Crystal	Symmetry	Case	Theory	Remark	Result
H-dosed single-layer MoS2, 1.4 H per nm²	-	recoil ejection of SH from the surface, kick along the outward normal to the group SH as a whole, which has 3 S-Mo bonds to the surface and whose S lies 1.06 Å below the highest atom, 1.40 nm² cell at 0 K	r²SCAN	not checked against measurements	unrelaxed removal energy of neutral SH (all atoms fixed) 3.01 eV
LiF(100) slab	-	ligand transfer F* + Hacac → acac* + HF, which hands acac to a top Li atom (originally bonded to 5 F), 1.18 nm² cell	r2SCAN+rVV10	this method missed its lab check on barriers; a higher saddle may lie on the way; a lower path may exist; other bonds change too; the barrier may be largely the molecule's release from another site; the saddle may be that of another motion	reverse barrier from the adsorbed products 0.25 eV
uncovered (110) face of molybdenum	-	band of the umbrella of CH3 bonded to Mo and Si (mixed with the antisymmetric deformation of CH3 bonded to Mo and Si; 2 modes per cell) at the reacting site before the step F* + SiMe3* → SiMe3F (earlier: SiMe3F dissociates at its bond to F), 1.1 nm² cell	PBEsol	not checked against measurements	IR intensity per cell from the dynamic dipole normal to the surface 5.1 km/mol
α-cristobalite SiO2 (101) with a trimethylsiloxy grafting density of 2.4 nm⁻² and a surface OH density of 2.4 nm⁻²	-	C atom (in a molecule with no bond to the surface; bonded to H and 2 C; one of 5 alike) of intact adsorbed benzaldehyde, coverage 0.61 per nm²	PBEsol ΔSCF on r2SCAN+rVV10 geometries	its lab check passed, but had no case like this; one of several forms of this termination; at best metastable, as a reacted form is lower	C 1s BE (vs. E_vac of the adsorbate-free surface, one-point calibration to experiment) 290.28 eV
O vacancy with 2 N in place of 2 O beside it near the interface of SiO2 on the polar faces of GaN	-	0.7 Å into the amorphous SiO2 from interface 1, the Ga face, (0001), of GaN against SiO2	r²SCAN	one site in one model; shallow levels aren't counted; involves a charge at which two N have bonded as N2 or its anion; the defect moves or rebonds away from this site; includes a wider rearrangement of the stack; its depth differs with its charge	lowest-energy charge state with the Fermi level at the GaN valence band edge 3 e; thermodynamically stable charge state at EF = E_CBM in GaN 0.00 e
a free-standing (0001) film of 7 cation layers cut from α (corundum, R-3c) Al2O3	-	indexed on a 4.8 × 4.8 × 13.0 Å cell, 2×2 cell, bare, doped with 1 In for Al per 78 Å² cell, dopants in the outermost cation layer	one-shot HSE06 on r2SCAN+rVV10 orbitals and geometries	not checked against measurements	solution energy (taking up bixbyite In2O3 and giving off corundum) 0.765 eV per In
ScAl	Pm-3m, no. 221	Ar hopping between interstitial positions	r2SCAN+rVV10 on rescaled r2SCAN geometries	not checked against measurements; the whole cell distorts at a saddle, so it may depend much on the cell's size	migration barrier for 3D diffusion without ZPE correction 0.75 eV; ZPE-corrected 3D migration barrier (ZPE from r2SCAN) 0.74 eV
H-covered 2×2 InN(0001) with adsorbed N adatoms	-	reaction Ga(CH3)3(g) + H* → Ga(CH3)2* + CH4(g) (exchange with a surface group; the molecule's C atom bonds to the surface group's H atom, and the rest of the molecule stays on the surface) at a surface N adatom, 1.30 nm² cell	HSE06-D3(BJ)//r2SCAN+rVV10	not checked against measurements	activation barrier from an intermediate 1.90 eV; apparent barrier referenced to separated reactants -0.48 eV; Ea,rev (from an intermediate) 1.82 eV
Na_Ti substitutional defect in amorphous Ti47N33O20	-	mean over sites	RPBE on r2SCAN geometries	not checked against measurements; a learned potential made the glass	E_f of the substitutional defect relative to bulk Na and bulk Ti 2.44 eV
amorphous SiO2 sandwiched between TiN(001) electrodes with 1.7 additional O atoms/nm²	-	added O atom (bonded to 1 Si at 1.58 Å and 1 Ti at 1.84 Å with an angle of 134°; 1.8 Å into the amorphous SiO2 from the electrode's outer plane) at interstitial O (1.8 Å into the amorphous SiO2 from the electrode's outer plane) in a stack	PBEsol ΔSCF on r2SCAN geometries	atoms' shifts narrowly missed their lab check; one small model of the interface; the shift's zero is unsure by a few tenths of an eV	O 1s XPS chemical shift from the mean binding energy 3–5.5 Å from the metal electrode in defect-free amorphous SiO2 -2.04 eV; initial-state part of the O 1s XPS chemical shift, measured from the mean line position 3–5.5 Å away from the metal in amorphous SiO2 with the defect absent -0.80 eV; O 1s final-state shift relative to the mean line of defect-free amorphous SiO2 between 3 and 5.5 Å from the metal -1.24 eV
amorphous Ga-Zn-O with Ga:Zn = 1:1	-	Ga atom (bonded to 4 O; to 5 O without the defect; 2.21 Å from the defect) at an O vacancy (charge 0; the missing O was bonded to 1 Ga and 3 Zn; nearest metals Zn at 1.4 Å, Zn at 1.8 Å, Zn at 2.1 Å, Ga at 2.2 Å and Ga at 3.5 Å)	HSE06 on r2SCAN geometries	such values missed their lab check; a learned potential made the glass	⁷¹Ga C_Q 31.3 MHz
bare Ti(0001)	-	C atom (in C2H6N; bonded to 3 H and N, and to 2 Ti of the surface) of reacted SiMe2(NMe2)2 (split into C4H10NSi (on Ti), 2 × H (on Ti) and C2H6N (on Ti)), coverage 0.84 per nm²	r2SCAN ΔSCF on r2SCAN+rVV10 geometries	not checked against measurements; other products may be lower	work-function-corrected C 1s BE shift (adsorbate-free surface Φ added) relative to C bonded to 3 H and N in gas-phase Me2Si(NMe2)2 -0.50 eV; initial-state part of the C 1s shift (relative to C bonded to 3 H and N in gaseous SiMe2(NMe2)2, after adding the adsorbate-free surface's work function) 2.74 eV; final-state (screening) part of the C 1s shift (relative to C bonded to 3 H and N in gaseous SiMe2(NMe2)2, after adding the adsorbate-free surface's work function) -3.24 eV
Al(C2H5)3* → Al(C2H5)2* + C2H5* on aluminum-terminated D0₂₃-phase ZrAl3(110)	-	-	rev-vdW-DF2	this method missed its lab check; it probably has a faster way to split; the saddle is mainly another motion than the bond's breaking; a reactant or product has no intact minimum; further bonds break past the saddle	ETS − EIS, with the adsorbed reactant as initial state 0.05 eV; apparent activation barrier, referenced to the gas-phase reactant -1.32 eV
tantalum-doped cubic SrTiO3 (space group Pm-3m), 3.7% Ti-site substitution, 6.2×10²⁰ cm⁻³	-	periodic array of neutral dopants, at the undoped r2SCAN lattice, no spin-orbit coupling	r²SCAN	not checked against measurements; forms that distort the whole host were lower	impurity potential seen by electrons 0.04 eV from EC at a crystal momentum transfer of 0.54 Å⁻¹ (rms matrix element × V_cell) 8 eV Å³
germanium (Ge)	-	Co interstitial, charge +1, 2 unpaired electrons	HSE06	-	separation between the cobalt atom and each of its 3 nearest germanium atoms 2.53 Å; Co–Ge bond-stretching force constant (3 nearest Ge neighbours) 2.3 eV/Å²; interatomic distance r(Co–Ge) to the 4th closest Ge atom 2.54 Å; bond-stretching force constant k between Co and its 4th closest Ge atom 2.3 eV/Å²; cobalt–germanium separation for the 5th to 10th closest neighbouring germanium atoms 2.86 Å; Co–Ge stretching force constant for the 5th to 10th nearest Ge atoms 1.0 eV/Å²
(0001) face of hexagonal-phase La2O3 after hydroxylation, with OH at an areal density of 10.0 nm⁻²	-	surface O atom (bonded to H and 2 La, and to C of the adsorbate; 0.3 Å above the adsorbate-free surface's top heavy atom) beside intact adsorbed acetic acid, coverage 0.83 per nm²	r2SCAN ΔSCF on r2SCAN+rVV10 geometries	its lab check passed, but had no case like this; one of several forms of this termination; the surface is metastable, as it has a lower form; at best metastable, as a reacted form is lower; a bond of the surface opens; a little less sure, as it converged slowly	O 1s BE (vs. E_vac of the adsorbate-free surface, one-point calibration to experiment) 536.10 eV